First-principles data

| Crystal | Symmetry | Case | Functional | Surface energy [J/m²] |
|---|---|---|---|---|
| (100) AlSi₂As surface | No. 122 | - | r²SCAN | 0.7 |
| Cu2S3 | P-3m1 | (10-11) surface | r²SCAN | 0.1 |
| (101̄2) Er₂RhAs₂ surface | No. 194 | - | r2SCAN+rVV10 | 1.4 |
| In4SbAsP2 | Pc | (100) surface | r2SCAN+rVV10 | 0.6 |
| (0001) MnAs surface | No. 194 | - | r²SCAN | 1.1 |
| (0001) Al₂Ti₄N₃ surface | No. 164 | - | r²SCAN | 1.2 |
| MgBeSe2 | I-42d | (103) surface | r²SCAN | 0.7 |
| (310) Fe₃Pt surface | No. 223 | - | r²SCAN | 2.3 |